When Rb2NaSbCl6 (I4/m) is calculated with r2SCAN+rVV10, the quadrupolar coupling at the ¹²¹Sb nucleus is 0.61 mm/s. When RaBaSi (Pnma, no. 62) is calculated with hybrid DFT (HSE06), the average volume per atom is 40.7 Å³/atom. When MgTeCl₆ (R3, no. 146) is calculated with r2SCAN+rVV10, the average volume per atom is 26.2 Å³/atom. When Mg₆Ir₇Al₁₆ (Fm3̄m, no. 225) is calculated with r2SCAN, from the optical spectrum, the Drude plasma energy ħω_p is 2.95 eV.